Simulation summary

| Crystal | Space group | System | Theory | Mean atomic volume [A^3/atom] |
|---|---|---|---|---|
| CrTi4NbN6 | P-3m1 | -0.5% strain applied along the [0001] axis | GGA-PBEsol | 9.3 |
| HfZrCN | P2/m | -1.5% strain applied along the [001] axis | MACE-MPA-0 (machine-learned potential) | 12.2 |
| Ba3HfPb2O9 | P4/mmm | - | MACE-MPA-0 (machine-learned potential) | 15.9 |
| TiMoRe2 | Fm-3m | -2% biaxial strain in the (110) plane | GGA-PBEsol | 14.5 |